DFT results

WC-type ZrS (P-6m2), (11-20) surface, 6.9 Å film
functional: PET-OMat-S (machine-learned potential)
surface energy γ: 1.35 J m⁻²

AuCu3-type Sn$_3$Y (Pm-3m, #221), (111) slab, 13.4 Å thick film
functional: GGA-PBEsol
surface energy γ: 0.55 J m⁻²

zinc blende scandium mononitride (F-43m, #216), (110) slab, 5.1 Å thick film
functional: GGA-PBE
remark: doubtful: it includes the strain energy of another functional's geometry
surface energy γ: 1.56 J m⁻²

Re2C (P63/mmc), (10-10) surface, 7.4 Å film
functional: r²SCAN
surface energy γ: 3.82 J m⁻²

orthorhombic nickel monogermanide (Pnma, #62), (010) slab, 3.5 Å thick film
functional: r²SCAN
remark: doubtful: it includes the strain energy of another functional's geometry
surface energy γ: 1.35 J m⁻²

Al$_4$Sr (I4/mmm, #139), (100) slab, 8.8 Å thick film
functional: r²SCAN
surface energy γ: 0.87 J m⁻²

HfZrN2 (P4/mmm), (110) surface, 9.0 Å film
functional: GGA-PBE
remark: doubtful: it includes the strain energy of another functional's geometry
surface energy γ: 1.38 J m⁻²

GaSc$_2$N$_3$ (Immm, #71), (010) slab, 6.7 Å thick film
functional: GGA-PBEsol
surface energy γ: 1.12 J m⁻²

Sc3Al2N5 (C2/m), (100) surface, 3.5 Å film
functional: r²SCAN
surface energy γ: 2.25 J m⁻²

beta-antimony(III,V) oxide (C2/c, #15), (001) slab, 9.1 Å thick film
functional: rSCAN
remark: doubtful: it includes the strain energy of another functional's geometry
surface energy γ: 1.79 J m⁻²

V (Im-3m), (110) surface, 10.6 Å film
functional: GGA-PBEsol
remark: doubtful: it includes the strain energy of another functional's geometry
surface energy γ: 2.61 J m⁻²
experimental value: V (bcc, Im-3m): mean surface energy 2.5 J/m²

pyrite-type silicon diphosphide, (001) slab, 11.4 Å thick film
functional: MS2
remark: doubtful: it includes the strain energy of another functional's geometry
surface energy γ: 0.65 J m⁻²

NbTiC (P3m1, #156), (11-20) slab, 6.1 Å thick film
functional: PET-MAD-S 1.6 (machine-learned potential)
surface energy γ: 3.23 J m⁻²

CrB-type NbB (Cmcm), (001) surface, 7.9 Å film
functional: GGA-PBE
surface energy γ: 3.22 J m⁻²

zinc tin trioxide (C2/m, #12), (001) slab, 18.0 Å thick film
functional: PBEsol+D3
remark: doubtful: it includes the strain energy of another functional's geometry
surface energy γ: 0.92 J m⁻²

Ni$_2$GeSi (Pmm2, #25), (110) slab, 6.9 Å thick film
functional: r²SCAN
remark: doubtful: it includes the strain energy of another functional's geometry
surface energy γ: 0.92 J m⁻²

Si$_5$C$_3$Ge$_2$ (C2, #5), (100) slab, 3.8 Å thick film
functional: LDA
remark: doubtful: it includes the strain energy of another functional's geometry
surface energy γ: 1.82 J m⁻²

aluminium nitride (Fm-3m, #225), (110) slab, 5.7 Å thick film
functional: GGA-PBEsol
surface energy γ: 3.25 J m⁻²

ruthenium metal, (11-20) slab, 8.2 Å thick film
functional: EAM (force field)
surface energy γ: 3.16 J m⁻²

NbVO$_4$ (I-4m2, #119), (100) slab, 7.8 Å thick film
functional: r²SCAN
remark: doubtful: it includes the strain energy of another functional's geometry
surface energy γ: 0.79 J m⁻²

CdPbSSe (R3m, #160), (11-20) slab, 4.1 Å thick film
functional: optB86b-vdW
remark: doubtful: it includes the strain energy of another functional's geometry
surface energy γ: 0.38 J m⁻²

Ga$_2$BaAs$_2$ (P2$_1$/c, #14), (010) slab, 10.1 Å thick film
functional: GGA-PBE
surface energy γ: 0.74 J m⁻²

rhombohedral vanadium trioxide, (0001) slab, 7.1 Å thick film
functional: CHGNet 0.3.0 (machine-learned potential)
surface energy γ: 0.97 J m⁻²

Mo$_2$W (Fmmm, #69), (001) slab, 6.7 Å thick film
functional: GGA-PBEsol
surface energy γ: 3.25 J m⁻²